Simulation summary

LaNiSn in Pnma was studied in r2SCAN, where its highest lattice vibrational frequency equals 186 cm^-1, its centroid of the phonon DOS equals 115 cm^-1, its Debye temperature from the mean phonon frequency equals 221 K, its width of the largest phonon bandgap equals 0 cm^-1, its zero-point energy (ZPE) equals 21.5 meV/atom and its specific heat c_v at 298 K equals 0.230 kJ/(kg K).
ordered Ba1.5Sr0.5CaWO6 in P1 was studied in r2SCAN, where its static k value equals 25.3.
Within r2SCAN, Ta5Ga3 in I4/mcm is found to have a mean coefficient of linear thermal expansion at 1000 K of 7.9 ppm/°C and a mean coefficient of linear thermal expansion at 1300 K of 8.0 ppm/°C.
Within r2SCAN, Ag2MnS3 in Cc is found to have a silver phonon band centre of 72 cm^-1, a manganese phonon band centre of 197 cm^-1 and a sulfur phonon band centre of 214 cm^-1.